rhombohedral thallium silver ruthenium chloride TlAg2RuCl6 (space group R-3) / r²SCAN+rVV10 / energy above hull (E_hull): 60 meV/atom / atomisation energy per atom: 3.13 eV/atom / density: 4.73 g/cc / DFT+SOC formation energy: -0.786 eV/atom